Calculated properties

- O vacancy near the interface of Hf$_{0.5}$Zr$_{0.5}$O$_2$/SiO$_2$ on Si(001), 1.3 Å into amorphous SiO$_2$ from interface 4, the lower (001) face of Si against SiO$_2$, site bonded to 2 Si: DFT (r2SCAN) (remark: one site in one model; shallow levels aren't counted) equilibrium charge state for any Fermi level position in the Si gap 0.00 e
- hydroxylated monoclinic HfO2(-111), with 2.3 terminal OH and 2.3 bridging OH per nm², F atom (bonded to C) of intact adsorbed CH2F2, coverage 0.76 per nm²: HSE06 ΔSCF on r²SCAN+rVV10 geometries (remark: not checked against measurements) F 1s core-level shift (CLS) from the line of F bound to C in gas-phase CH$_2$F$_2$ -0.60 eV
- restructured a-SiO$_2$ with OH groups after adsorption of 0.7 HCl molecules per nm², in-plane supercell area: 1.45 nm2: r²SCAN+rVV10 (remark: a rebuilt layer, which a real surface needn't reach; one patch of a glass that a learned potential made) mean QTAIM (Bader) atomic charge in the starting surface, surface O subsequently bonded to 1 added H -1.69 e, average Bader charge on surface O atoms with 1 added H, after surface modification -1.46 e, mean d(O–Si) of intact back bonds, pre-modification, surface O receiving 1 added H 1.637 Å, mean d(O–Si) of intact back bonds, post-modification, surface O with 1 added H 1.629 Å
- gas-phase abstraction from AlH(CH$_3$)$_2$ by CF$_3$ to form AlH(CH$_2$)(CH$_3$) and CHF$_3$: PBE0-D3(BJ)//ωB97X-D3(BJ) 298 K reaction enthalpy -26.1 kJ/mol
- V segregated at the Σ5 (310)[001] symmetric tilt grain boundary in bcc Mo, Γ = 1/0.78 atoms/nm²: RPBE (remark: only its sign in r2SCAN was checked against measurements) ΔW$_{sep}$ per solute atom (Rice-Wang), solute at the most stable site of either fracture surface, negative for embrittlement -0.07 eV
- hydroxylated monoclinic ZrO$_2$($\bar{1}$11) surface (4.5 bridging OH/nm²), intact adsorbed MgCp2, areal coverage of 0.75 per square nanometer: r²SCAN on r²SCAN+rVV10 geometries (remark: partly dissociated, with a bond stretched by over 18%; a bond of the surface opens) adsorbate-induced vacuum level shift relative to the adsorbate-free surface 0.56 eV
- bare WC(0001), ending in W, ordered monolayer of the phosphonic acid C10H6F17O3P (R-PO(OH)2 → RPO3H* + ½ H2, R = 1H,1H,2H,2H-perfluorodecyl), molecular coverage 2.28 nm⁻², 1 per periodic cell: rev-vdW-DF2 (remark: this kind of calculation missed its lab check) molecular layer thickness, taken as the vertical distance from the uncoated surface's top atom to the layer's top atom, H not counted 11.2 Å
- the reaction (CH3)2NNH2* → N(CH3)2* + NH2* on Ir(111) precovered with 7.8 Cl per nm², 1.03 nm² cell: harmonic transition-state theory on optB88-vdW//rev-vdW-DF2 (remark: the same calculation in rev-vdW-DF2 missed its lab check on clean surfaces' barriers; the barrier may be too high, as the path starts above the reactants' lowest state; the saddle has no imaginary mode on a rigid slab; the layer rearranges into a higher form than its reference, and a lower one may exist; the search may have missed a lower arrangement of the layer; may be too fast, as any rise to the separated fragments isn't counted) log10 of the forward rate constant in s⁻¹ at 200 °C -1.8, log10 of the forward rate constant in s⁻¹ at 300 °C 0.9, log10 of the forward rate constant in s⁻¹ at 400 °C 2.8
- amorphous La2Si2O7, reaction Si-O + HF → Si-F + H-O of one molecule with one Si-O bond, at one 1.6 Å bond picked as typical, with the attacked Si bonded to 4 O, and the leaving O to 1 Si and 2 La at angles of 124° and 134° to the bond, before the molecule comes: r²SCAN+rVV10 (remark: a learned potential made the glass) attacked-Si Bader charge 3.22 e, net atomic charge of the leaving O from Bader analysis -1.55 e
- clean Nb(110), reaction ZnEt2 → ZnEt* + Et* (dissociative adsorption), 1.23 nm² simulation cell: rev-vdW-DF2//r²SCAN+rVV10 (remark: r2SCAN+rVV10 missed its lab check on barriers) forward reaction barrier from the adsorbed state 0.07 eV, TS energy vs. separated reactants -1.42 eV, activation energy of the reverse reaction 1.05 eV
- RhAl (Pm-3m), Ag migration by the vacancy mechanism, on Al's site, paired with a vacancy of Al: DFT (r2SCAN) (remark: this method missed its lab check) activation energy for diffusion with a frozen-in vacancy concentration 2.70 eV
- gas-phase dissociative electron attachment e⁻ + SnMe3(SMe) → SnMe3⁻ + SMe: CCSD(T)//ωB97X-D3(BJ) (remark: not checked against measurements) thermochemical threshold E$_{th}$(0 K) 1.50 eV
- cleavage of HCOOH* into COOH* and H* on the (0001) face of ruthenium predosed with 1.3 chd per square nanometre, 1.59 nm² cell, chd: 1,3-cyclohexadiene: rev-vdW-DF2 (remark: this method missed its lab check on clean surfaces' barriers; the search may have missed a lower arrangement of the layer) activation energy from the adsorbed reactant 0.16 eV, reverse activation barrier from the separately adsorbed products 0.98 eV
- GaAs (gallium arsenide) (F$\bar{4}$3m), ordered alloy formed by replacing 1 out of every 8 As atoms with N, Ga$_8$As$_7$N (F$\bar{4}$3m), uncharged cell, stretched in the [111] direction with all other strains free to relax: DFT (r2SCAN) lateral strain ε$_{lat}$ normal to the plane containing the load axis and [1$\bar{1}$0] at 1% longitudinal tensile strain -0.2 %, lateral strain ε$_{lat}$ normal to the plane containing the load axis and [1$\bar{1}$0] at 2.5% longitudinal tensile strain -0.5 %, lateral strain ε$_{lat}$ normal to the plane containing the load axis and [1$\bar{1}$0] at 3.8% longitudinal tensile strain -0.6 %, lateral strain ε$_{lat}$ normal to the plane containing the load axis and [1$\bar{1}$0] at 4.4% longitudinal tensile strain -0.7 %, lateral strain ε$_{lat}$ normal to the plane containing the load axis and [1$\bar{1}$0] at 5% longitudinal tensile strain -0.8 %, lateral strain ε$_{lat}$ normal to the plane containing the load axis and [1$\bar{1}$0] at 6.2% longitudinal tensile strain -1.0 %
- CHCHCHCHCHCH/Rh(100): rev-vdW-DF2 net Bader charge of the adsorbate -0.50 e, ΔΦ (after minus before adsorption) at one adsorbate per 1.16 nm² -0.72 eV, highest adsorbate normal-mode frequency (harmonic approximation) 2999 cm⁻¹
- W (tungsten) (Im$\bar{3}$m), Cr randomly substituted for W, 6.0 for every 100 atomic sites of the perfect crystal: r²SCAN on PBEsol geometries DOS at E$_F$ 0.42 states/(eV atom)
- the reaction AlCl3* → AlCl2* + Cl* on Al/Cu-terminated θ-CuAl2(101): harmonic transition-state theory on optB88-vdW//rev-vdW-DF2 (remark: the same calculation in rev-vdW-DF2 missed its lab check on barriers) log10 of the forward rate constant in s⁻¹ at 200 °C 12.1, log10 of the forward rate constant in s⁻¹ at 300 °C 12.3, log10 of the forward rate constant in s⁻¹ at 400 °C 12.3, log10 of the reverse rate coefficient in s⁻¹ per surface site at 300 °C, for unit coverages of the reacting species 12.6, log10 of the reactive uptake coefficient per gas-surface collision at T = 300 °C 0.0
- amorphous Ga-Zn oxide (Ga:Zn = 2:1), O atom (bonded to 2 Ga and 1 Zn; 2.90 Å from the defect) at interstitial H (charge -1; as H on metal; nearest metals Ga at 1.5 Å, Zn at 2.2 Å, Ga at 2.7 Å, Ga at 3.2 Å and Zn at 3.7 Å): HSE06 on r²SCAN geometries (remark: such values missed their lab check; a learned potential made the glass; usually not the lowest form at this charge) C_Q (e²qQ/h) of ¹⁷O 4.85 MHz
- amorphous multicomponent oxide with In, Ga and Zn cations in a mole ratio of 3:1:2, mean spectrum of 8 random O atoms, pristine structure from quench run 6, 1 eV line broadening, absolute energy scale set by the measured peak of ZnO: r²SCAN with a full core hole (remark: not checked against measurements; a learned potential made the glass) height of the only peak in the O K-edge absorption cross-section 0.97 Mb
- ordered AlSb$_{0.75}$As$_{0.25}$ (P$\bar{4}$3m), chromium dopant on an aluminum site, ordered alloy: r²SCAN+rVV10 Bader charge of the Cr atom in charge state +1 0.86 e, Bader charge of the Cr atom in charge state 0 0.86 e, Bader charge of the Cr atom in charge state -1 0.79 e
- gaseous As(NH2)(OtBu)2, name: aminobis(tert-butoxy)arsine: ωB97X-D3(BJ) d(As–N) 1.822 Å, minimum As–O distance between central atom and ligand 1.780 Å, longest As(center)–O(ligand) distance 1.786 Å, N-As-O bond angle 96 deg, θ_O-As-O 95 deg
- zinc-blende-phase Zn$_{0.67}$Mg$_{0.33}$O alloyed with S on 4.17% of the anion sublattice, fully relaxed, single Zn$_{32}$Mg$_{16}$O$_{46}$S$_2$ SQS: r²SCAN+rVV10 (remark: not checked against measurements) total energy relative to the wurtzite structure 25.2 meV per formula unit
- GaN (gallium nitride) (P6$_3$mc), N primary knock-on atom (PKA), wurtzite, PKA bonded to 4 Ga, 192-atom supercell at 0 K, recoil direction [-0.79 -0.21 1 -0.34], 40° from the direction to a bonded neighbor, impact parameter 1.2 Å with the Ga atom 1.5 Å ahead: r²SCAN molecular dynamics (remark: not checked against measurements; a lower window of damage may have been missed; from the kinematics of one head-on collision with a free atom) threshold Xe ion energy for any lasting displacement damage 118 eV, threshold electron energy for any lasting knock-on damage 216 keV
- clean (010) surface of the β polymorph of Ga$_2$O$_3$, band of the rock of CH3 bonded to N (the 2nd highest in wavenumber of 3 such; one mode per cell) at the reacting site after the step SiMe3(NMe2) → SiMe3* + NMe2*, slab model with a cell area of 1.4 nm²: rev-vdW-DF2 (remark: such values missed their lab check in r2SCAN+rVV10; the product may have lower forms) harm. freq. 1153 cm⁻¹